Computed values

When monoclinic ordered SnTe0.25Se0.75 in Pm is calculated with r²SCAN+rVV10, the 5s-projected local density of states at the Fermi level per eV per tin atom is 0.001, the 5p-projected local density of states at the Fermi level per eV per tin atom is 0.007, the 5s-projected local density of states at the Fermi level per eV per tellurium atom is 0.001, the 5p-projected local density of states at the Fermi level per eV per tellurium atom is 0.003 and the 4p-projected local density of states at the Fermi level per eV per selenium atom is 0.002. When La2InSn2 in P4/mbm is calculated with r²SCAN, the 5d-projected local density of states at the Fermi level per eV per lanthanum atom is 0.66, the 4f-projected local density of states at the Fermi level per eV per lanthanum atom is 0.092, the 5s-projected local density of states at the Fermi level per eV per indium atom is 0.26, the 5p-projected local density of states at the Fermi level per eV per indium atom is 0.25, the 5s-projected local density of states at the Fermi level per eV per tin atom is 0.047 and the 5p-projected local density of states at the Fermi level per eV per tin atom is 0.27. When rhombohedral PtRh in R-3m is calculated with r²SCAN, the 4d-projected local density of states at the Fermi level per eV per rhodium atom is 1.77 and the 5d-projected local density of states at the Fermi level per eV per platinum atom is 1.26. We ran r²SCAN on cubic GaRh2Y in Fm-3m and found that its 4d-projected local density of states at the Fermi level per eV per yttrium atom is 0.19, its 4d-projected local density of states at the Fermi level per eV per rhodium atom is 0.099, its 4s-projected local density of states at the Fermi level per eV per gallium atom is 0.003 and its 4p-projected local density of states at the Fermi level per eV per gallium atom is 0.19.